When the (001) surface of AlNi6Ti5 [Immm, No. 71] (6.0 Å film) is calculated with vdW-DF2 (remark: doubtful: it includes the strain energy of another functional's geometry), the specific surface energy is 1.44 J/m^2.
When the (11-20) surface of CoIrLaO6 [P312, No. 149] (5.0 Å film) is calculated with r²SCAN+rVV10 (remark: doubtful: it includes the strain energy of another functional's geometry), the specific surface energy is 1.21 J/m^2.
We ran HSE06 on the (10-11) surface of NbTa6 [R-3, No. 148] (8.2 Å film) (remark: doubtful: it includes the strain energy of another functional's geometry) and found that its specific surface energy is 2.84 J/m^2.
We ran r2SCAN on the (100) surface of In5Pt [I4/mcm, No. 140] (7.0 Å film) and found that its specific surface energy is 0.57 J/m^2.
We ran r²SCAN-L on the (101) surface of In5NiRh4 [P4/mmm, No. 123] (9.2 Å film) (remark: doubtful: it includes the strain energy of another functional's geometry) and found that its specific surface energy is 1.66 J/m^2.
When the (010) surface of NiCdF4 [Cmmm, No. 65] (10.4 Å film) is calculated with HSE06, the specific surface energy is 0.47 J/m^2.
Experimentally, Au (fcc, Fm-3m) has a mean surface energy of 1.4 J/m² (solid surface tension). We ran EAM (force field) on the (0001) surface of gold [R-3m, No. 166] (21.4 Å film) and found that its specific surface energy is 0.78 J/m^2.
When the (11-20) surface of Ga5N2P2Sb [R3m] (5.5 Å film) is calculated with PET-MAD-S 1.6 (machine-learned potential), the specific surface energy is 0.52 J/m^2.